Within r²SCAN, a F interstitial defect (F_i) in zirconium copper germanide (Zr3Cu4Ge6) [I4/mmm, No. 139] is found to have a F–host binding energy for a single guest atom of 1.30 eV, a relaxation volume Ω_rel of an interstitial fluorine atom of 15.4 Å3 and a net cell magnetic moment change ΔM for one added F atom of 0.00 Bohr magnetons.